Computed values

- monoclinic zirconium(IV) oxide in #14, niobium incorporated on the zirconium sublattice neighboring interstitial hydrogen, charge state -1, C1 symmetry: HSE06 at r²SCAN's lattice bond length r(H–Nb) in the defect centre 1.771 Å